Computed values

| formula | symmetry | theory | orbital moments (spins along [1 −0.29 0], Fe) [μB] | orbital moments (spins along [410], Fe) [μB] |
|---|---|---|---|---|
| Ta2FeB2 | Cmmm | r2SCAN + SOC | 0.105 | 0.103 |